Simulation summary

Formula & System & Functional & Remark & Result \\
\hline
amorphous HfO2 with 6.7 OH per nm² & reaction HfCl4 → HfCl3* + Cl* at a full inhibitor layer of benzotriazole (bound by benzotriazole + OH* → C6H4N3* + H2O; 4.2 per nm²), less one molecule per cell,, 1.19 nm² cell, gas at 10 Pa & transition-state theory on HSE06-D3(BJ)//r²SCAN+rVV10 & not checked against measurements; from a constrained structure, not a true saddle; one patch of a glass that a learned potential made; the top may be a constrained point on the way into the layer; with estimated vibrations & Arrhenius activation energy Ea with the adsorbed state as initial state, T = 250 °C 0.84 eV; base-10 logarithm of the unimolecular rate constant from the adsorbed state in s⁻¹ at 250 °C 6.3; log10 of the forward rate per site in s⁻¹ at 250 °C, ignoring the reverse reaction 2.1 \\
clean (110) facet of W & reaction TaCl5 → TaCl4* + Cl* at a full inhibitor layer of aniline (bound by aniline → C6H6N* + ½ H2; 2.7 per nm²), 1.48 nm² supercell & optB88-vdW//r²SCAN+rVV10 & not checked against measurements & reaction energy with the products still adsorbed, referenced to the separated reactants -1.23 eV \\
TiN(111) with θ(O) = 1 at the next N sites and θ(H) = 1/3 on top of the O & reaction O-H* + MoO2(acac)2 → O-MoO2(acac)* + Hacac (MoO2(acac)2 = bis(acetylacetonato)dioxomolybdenum), 1.62 nm² periodic slab, gas held at 10 Pa & transition-state theory on rev-vdW-DF2//r²SCAN+rVV10 & this method missed its lab check on sticking probabilities; a structure isn't fully relaxed; includes a rearrangement of the surface; other bonds change too; the path was followed in a higher electronic state & Arrhenius activation energy Ea with the adsorbed state as initial state, T = 250 °C 1.42 eV; base-10 logarithm of the unimolecular rate constant from the adsorbed state in s⁻¹ at 250 °C -0.7 \\